Simulation summary

Calculations on a Zn atom (bonded to 5 O; to 4 O without the defect; 2.14 Å from the defect) at an O vacancy (charge +2; the missing O was bonded to 2 In and 2 Zn; nearest metals Zn at 2.1 Å, Zn at 2.3 Å, In at 2.4 Å, In at 2.4 Å and Zn at 2.8 Å) in amorphous indium zinc oxide with an atomic In:Zn ratio of 1:2 with LAK on r2SCAN geometries (remark: such values missed their lab check; a learned potential made the glass; includes a lasting rearrangement of the glass) yield a quadrupole coupling C_Q of ⁶⁷Zn of 21.2 MHz.